DFT results

compound	system	theory	remark	ΔEB(O 1s, initial state) with respect to the pristine-film O average [eV]	O 1s BE shift (initial state only, same atom, defective minus pristine) [eV]
amorphous InGaZnO4 quenched at 3 K/ps	O atom (bonded to 1 In, 1 Ga and 2 Zn; 3.07 Å from the defect) at an O vacancy holding two H (charge +2; as one H on metal and a hydroxyl; the missing O was bonded to 1 In, 1 Ga and 2 Zn; nearest metals Ga at 1.9 Å, Zn at 2.1 Å, Zn at 2.5 Å, In at 2.6 Å and Ga at 3.5 Å)	r2SCAN	not checked against measurements; a learned potential made the glass; includes a lasting rearrangement of the glass; without the cell's charged background, about 0.2 eV higher per unit of positive charge; with the core hole its sign may differ	-0.03	0.00